First-principles data

Formula  System  Method  Remark  ΔE_ads, reactive, from the gas phase (exothermic < 0) [eV]
Si(100)-(2×1) with one Cl on each dimer atom and adsorbed Si2H6  coverage 0.85 per nm², reacted: split into SiH3Cl (with Cl from the surface, unbound) and SiH3 (on Si), 1 Si-Si bond opened  RPBE-D3//r2SCAN+rVV10  not checked against measurements; other products may be lower  -0.42
adsorption structure of ClF3 on dehydrated a-SiO2 bearing 1.4 free OH nm⁻² and strained, surface-exposed silicon atoms  coverage 0.69 per nm², reacted: split into OFCl (with O from the surface, unbound) and 2 × F (on Si), 2 Cl-F bonds opened  r2SCAN+rVV10  this method missed its lab check; one small patch, and a learned potential made the glass; the surface is metastable, as it has a lower form; other products may be lower  -4.51